PBEsol on r2SCAN+rVV10 geometries run on free-standing (001) slab of polar orthorhombic (Pca21) Hf0.5Zr0.5O2 with 6 cation layers, c-axis polar, Hf and Zr planes alternating, (1×2) cell, 2 OH⁻ adsorbed at the positive polar face and 2 H⁺ at the negative polar face, 1 Mg substituted for Hf and 1 O vacancy in each 53 Å² cell, dopants in the first cation layer of the negative polar face (remark: not checked against measurements; includes a lasting rearrangement of the host) finished: solution energy of magnesium for host + rock-salt MgO → Mg-doped host + monoclinic HfO2 = -0.248 eV per Mg